First-principles data

gaseous SnMe2(NH2)⁺, singlet, cation of: amidodimethyltin by ωB97X-D3(BJ) → zero-point energy 2.691 eV
gaseous B(NHMe)3⁺, doublet, cation of: tris(methylamino)borane by ωB97X-D3(BJ) → zero-point energy 4.602 eV
gaseous Ru(CO)3(NMe3), name: tricarbonyl(trimethylamine)ruthenium by ωB97X-D3(BJ) → zero-point energy 4.071 eV
gaseous Ru(Me-amd)2(CO)⁻, doublet, rearranged, anion of: carbonylbis(N,N'-dimethylacetamidinato)ruthenium by ωB97X-D3(BJ) → zero-point energy 7.389 eV
gaseous Mo(CO)3(PH3), name: tricarbonyl(phosphine)molybdenum by ωB97X-D3(BJ) → zero-point energy 1.450 eV
gaseous Ru(EtCp)Me⁺, doublet, cation of: (ethylcyclopentadienyl)(methyl)ruthenium by ωB97X-D3(BJ) → zero-point energy 4.827 eV
gaseous SrCp2⁻, doublet, anion of: bis(cyclopentadienyl)strontium by ωB97X-D3(BJ) → zero-point energy 4.515 eV
gaseous C2F5Br⁻, doublet, anion of: bromopentafluoroethane by ωB97X-D3(BJ) → zero-point energy 0.662 eV, lowest harmonic vibrational frequency 50 cm⁻¹, largest harmonic wavenumber 1346 cm⁻¹
gaseous AlH(PH3)⁻, doublet, anion of: hydrido(phosphine)aluminium by ωB97X-D3(BJ) → zero-point energy 0.820 eV, lowest harmonic vibrational frequency 211 cm⁻¹, largest harmonic wavenumber 2426 cm⁻¹
gaseous Cu(hfac), name: (hexafluoroacetylacetonato)copper by ωB97X-D3(BJ) → zero-point energy 1.845 eV
gaseous IrOBr2⁻, triplet, anion of: dibromooxoiridium by ωB97X-D3(BJ) → zero-point energy 0.105 eV
gaseous Se(vinyl)Cl⁺, doublet, cation of: chloro(vinyl)selenium by ωB97X-D3(BJ) → zero-point energy 1.191 eV, lowest harmonic vibrational frequency 114 cm⁻¹, largest harmonic wavenumber 3265 cm⁻¹
gaseous InMe(nBu)⁺, singlet, cation of: butyl(methyl)indium by ωB97X-D3(BJ) → zero-point energy 4.329 eV
gaseous Pd(hfac)⁻, singlet, anion of: (hexafluoroacetylacetonato)palladium by ωB97X-D3(BJ) → zero-point energy 1.779 eV
gaseous SiCl2(NMe2)⁻, singlet, anion of: dichloro(dimethylamido)silicon by ωB97X-D3(BJ) → zero-point energy 2.319 eV
gaseous GeCl2(CO)⁺, doublet, cation of: carbonyldichlorogermanium by ωB97X-D3(BJ) → zero-point energy 0.272 eV, lowest harmonic vibrational frequency 70 cm⁻¹, largest harmonic wavenumber 2360 cm⁻¹